According to r2SCAN meta-GGA, a (001) slab of Rh5Pt2 [No. 139] has a surface energy of 1.84 J m⁻². At the r2SCAN meta-GGA level, a (101) slab of Cd2OTe [No. 122] shows a surface energy of 0.41 J m⁻². According to r2SCAN+rVV10, a (310) slab of PdP4F12 [No. 217] has a surface energy of 0.12 J m⁻². According to r2SCAN+rVV10, the (011) surface of yellow-phase CsSnI3 [Pnma] has a surface energy of 0.23 J m⁻². According to r2SCAN+rVV10, the (10-13) surface of BiTeBr [P3m1] has a surface energy of 0.33 J m⁻². At the r2SCAN+rVV10 level, a (10-13) slab of NaRhSe2 [No. 164] shows a surface energy of 0.77 J m⁻². According to r2SCAN meta-GGA, a (310) slab of tetragonal zircon BiVO4 has a surface energy of 0.46 J m⁻². At the r2SCAN+rVV10 level, a (20-1) slab of Mg7Tl5 [No. 12] shows a surface energy of 0.65 J m⁻². According to r2SCAN meta-GGA, the (20-1) surface of MnIr5 [P2/m] has a surface energy of 2.39 J m⁻². At the r2SCAN meta-GGA level, a (111) slab of CrB-type NiB (non-spin-polarized) shows a surface energy of 1.69 J m⁻². At the DFT (PBEsol) level, the (111) surface of Ti6PtSb [Pm-3] shows a surface energy of 2.08 J m⁻². According to r2SCAN meta-GGA, a (20-1) slab of RuRh16Pt7 [No. 8] has a surface energy of 2.46 J m⁻². At the r2SCAN+rVV10 level, a (01-2) slab of GeTe3 [No. 1] shows a surface energy of 0.31 J m⁻². According to r2SCAN+U, a (101) slab of SrNi2V2O8 [No. 110] has a surface energy of 0.89 J m⁻². According to DFT (PBEsol), a (100) slab of Zr5RuSb2 [No. 60] has a surface energy of 1.35 J m⁻². At the r2SCAN+rVV10 level, the (010) surface of SrNbO3 [Pnma] shows a surface energy of 1.50 J m⁻².